Computed values

r²SCAN+rVV10 gives an NbOI2-type monolayer of TaOBr2 (relaxed from a polar start) (remark: it has no polar well) a lattice constant along the metal-oxygen chain axis of 3.839 Å, a lattice parameter along the halide-bridged direction of 6.933 Å and a metal dimerization Δ = d_long − d_short of the M–M distances across the halogen bridges of 1.026 Å. DFT (PBEsol) gives a sheet of NbOI₂-type TaOClBr, Cl side up and Br side down (optimized from a polar starting geometry) (remark: not checked against measurements; it has no polar well) a lattice constant along the metal-oxygen chain axis of 3.841 Å, a lattice parameter along the halide-bridged direction of 6.767 Å, a separation of the two outermost atomic planes of 4.04 Å, a metal dimerization Δ = d_long − d_short of the M–M distances across the halogen bridges of 0.900 Å and a V(top vacuum) − V(bottom vacuum) of -0.433 V.